First-principles data

Q: What does BLYP give for a Zn dopant on an In site in PdAu₂In (space group I-4m2) (1 out of 8) (remark: doubtful: it includes the strain energy of another functional's geometry)?
A: The substitution energy is -0.20 eV.

Task: estimate the WC result for a Ta dopant on a Te site in β-tellurium(VI) oxide (25% Ta-doped).
Answer: net spin moment of the cell 0.954 μB and largest spin moment on one atom 0.083 μB

Q: What does DFT-r2SCAN give for the (101) surface of FeSi2 (space group P4/mmm) (7.1 Å film)?
A: The surface energy is 1.75 J/m².

Task: estimate the optB88-vdW result for the (010) Ba₄Sr₃Ca₂ surface (space group C2/m) (6.7 Å thin film).
Answer: density of states within about 0.2 eV of the Fermi level 1.428 states/eV per atom

Task: estimate the DFT-r2SCAN result for the (10-10) Y₂Ir₃Ga surface (space group P6₃/mmc) (4.7 Å thin film).
Answer: work function 3.36 eV

Q: What does DFT-r2SCAN give for a neutral Al-on-W antisite in Ti2WAl (space group Fm-3m) (32-atom cell)?
A: The density of states within about 0.4 eV of the Fermi level is 0.542 states/eV per atom.

Task: estimate the DFT (LDA) result for V₂MoS₆ (space group C2/m).
Answer: density of states within about 0.2 eV of the Fermi level 0.418 states/eV per atom

Q: What does DFT-HSE06 give for ZrPd₆Sb (space group P4/mmm)?
A: The density of states within about 0.4 eV of the Fermi level is 0.349 states/eV per atom.

Task: estimate the MS0 result for the (100) ThAu₂Si₂ surface (space group I4/mmm) (4.3 Å thin film) (remark: doubtful: it includes the strain energy of another functional's geometry).
Answer: surface energy 1.24 J/m²

Task: estimate the B1WC result for a neutral Ga vacancy (site 1 of 6) in InGa6AlN8 (space group P3m1) (48-atom cell) (remark: doubtful: the moment doesn't fit the electron count, so bands are partly filled on this k-mesh).
Answer: net spin moment of the cell 2 μB and largest spin moment on one atom 0.562 μB

Q: What does HSE12s give for Ta₄Ru₂NiPdSn₄ (space group I-4)?
A: The theoretical band gap is 0.73 eV.

Q: What does vdW-DF2 give for a Hf dopant on a Ti site (site 1 of 2) in TaTi₃C₄ (space group Cmmm) (1 out of 12)?
A: The density of states within about 0.4 eV of the Fermi level is 0.251 states/eV per atom.